First-principles data

According to PBEsol, Fe3Ni5 [No. 123] (under 9 GPa) has a magnetic moment of 1.28 μB per atom.
According to HSE06@PBE, Rh2O3(II)-type In2O3 (shear strain of +1.2% between the [001] and [010] directions) has a calculated smallest direct gap of 2.402 eV. Experimentally, unstrained In2O3 (bixbyite, Ia-3) has a band gap of 2.9 eV.
At the SCAN+rVV10 level, MoSn3S6Se2 [No. 12] (remark: doubtful: it includes the strain energy of another functional's geometry) shows a formation energy of -0.42 eV per atom.
At the optB86b-vdW level, VMo5N3 [No. 156] shows a density of states within about 0.2 eV of the Fermi level of 0.636 states/eV per atom.
At the optPBE-vdW level, ScSCl [No. 59] shows a shear modulus (Hill average) of 20.54 GPa, a Young's modulus (Hill average) of 50.23 GPa and a Poisson's ratio (Hill average) of 0.223.
At the LDA level, VI3 [No. 12] shows a largest spin moment on one atom of 1.938 μB.
According to optB86b-vdW, LuCu6Se8 [No. 225] has a calculated band gap of 0.00 eV.
At the PBEsol level, LaRuCoSi2 [No. 119] shows a lowest optical phonon at the zone centre (negative if imaginary) of 138.8 cm⁻¹.
At the revPBE0 level, BaAl2V2O8 [P-3] (on the lattice of BaAl2Zr2O8) shows a largest spin moment on one atom of 0.953 μB.
At the HSE06 level, Hf2InTe4 [P2/m] shows a volume of 33.9 Å³ per atom.
At the r²SCAN level, YGe [No. 216] shows a density of states within about 0.2 eV of the Fermi level of 1.890 states/eV per atom, a mean Fermi velocity of 1.814 10⁵ m/s and an energy relative to the Cmcm structure of 1034 meV/atom.
At the r2SCAN+rVV10 level, HfZrMoTe6 [No. 156] shows a volume of 28.7 Å³ per atom.